DFT results

| Compound | Symmetry | System | Theory | Result |
|---|---|---|---|---|
| Ag₂CuAl₅ | #65 | (010) in-plane biaxial strain of -1.5% | DFT-PBEsol | average volume per atom 15 Å³ per atom |
| Cr₂B₃ | #63 | shear strain of +3.6% between the [100] and [001] directions | PET-OMat-S (machine-learned potential) | strain energy 6.425 meV/atom; shearing stress (τ) 7.260 GPa |